Simulation summary

Formula; Space group; Case; Method; Remark; Result
LaNiAgGa; #160; -; r2SCAN+rVV10; -; "near-Fermi-level density of states (DOS, window half-width ≈ 0.2 eV) 0.686 states/eV per atom; mean carrier speed at the Fermi energy 3.830 10⁵ m/s"
Nb3Au; Cmmm; -; v2-sregTM; -; "near-Fermi-level density of states (DOS, window half-width ≈ 0.2 eV) 0.727 states/eV per atom; mean carrier speed at the Fermi energy 4.444 10⁵ m/s"
VPd2Pt; #123; -1.6% biaxial strain parallel to (100); r2SCAN+SOC; -; "near-Fermi-level density of states (DOS, window half-width ≈ 0.2 eV) 0.872 states/eV per atom; largest local spin magnetic moment μ_spin 1.627 Bohr magnetons; largest magnitude of the atomic orbital moment μL 0.070 Bohr magnetons"
Zr2LiAu; P4/mmm; on the lattice of Zr2PdAu; PBEsol; -; "near-Fermi-level density of states (DOS, window half-width ≈ 0.2 eV) 1.020 states/eV per atom; mean carrier speed at the Fermi energy 3.901 10⁵ m/s; unscreened plasma energy averaged over polarisation directions 5.454 eV; free-carrier plasma energy in the ab plane 5.546 eV; c-axis unscreened plasma energy 5.263 eV; ⟨ρλ⟩ (orientational average) 7.827 10⁻¹⁶ Ω m²"
CuGe2Sb3; #44; -; r2SCAN; -; near-Fermi-level density of states (DOS, window half-width ≈ 0.2 eV) 0.130 states/eV per atom
Mg2Cu3Ge; #166; -; WC; -; near-Fermi-level density of states (DOS, window half-width ≈ 0.2 eV) 0.273 states/eV per atom
Pd5Zn; #65; -; PBEsol+SOC; -; near-Fermi-level density of states (DOS, window half-width ≈ 0.2 eV) 1.075 states/eV per atom
BaZnSiGe2; #107; -; LAK; -; near-Fermi-level density of states (DOS, window half-width ≈ 0.2 eV) 0.266 states/eV per atom
TaV3CN; #8; -; PBEsol; doubtful: the cells may differ in a second way, such as a distortion that only some of them made, so their differences needn't come from the stated change; "near-Fermi-level density of states (DOS, window half-width ≈ 0.2 eV) 0.532 states/eV per atom; unscreened plasma energy averaged over polarisation directions 3.824 eV; ⟨ρλ⟩ (orientational average) 12.44 10⁻¹⁶ Ω m²"
ZrNbRu2; #123; -; LDA; -; "near-Fermi-level density of states (DOS, window half-width ≈ 0.2 eV) 0.944 states/eV per atom; mean carrier speed at the Fermi energy 2.926 10⁵ m/s"
VGe2; I4/mmm; +3.6% shear strain between [001] and [110]; HSE06; -; "near-Fermi-level density of states (DOS, window half-width ≈ 0.2 eV) 0.328 states/eV per atom; mean carrier speed at the Fermi energy 6.328 10⁵ m/s; E(ε) − E(0) 9.203 meV per atom; shear stress τ 5.806 GPa"
W2IrPt; Pmm2; -; WC; -; "near-Fermi-level density of states (DOS, window half-width ≈ 0.2 eV) 0.483 states/eV per atom; mean carrier speed at the Fermi energy 5.491 10⁵ m/s"
La3YO; #221; -; r2SCAN+SOC; doubtful; near-Fermi-level density of states (DOS, window half-width ≈ 0.2 eV) 0.792 states/eV per atom
CsCl-type PdLi; Pm-3m; -; vdW-DF3-opt2; -; "near-Fermi-level density of states (DOS, window half-width ≈ 0.2 eV) 0.344 states/eV per atom; mean carrier speed at the Fermi energy 7.513 10⁵ m/s"
TaAl2; P6222; at 10 GPa; HSE06; -; near-Fermi-level density of states (DOS, window half-width ≈ 0.2 eV) 0.401 states/eV per atom
CuInSn; F-43m; -; BLYP; -; "near-Fermi-level density of states (DOS, window half-width ≈ 0.2 eV) 0.368 states/eV per atom; mean carrier speed at the Fermi energy 12.03 10⁵ m/s"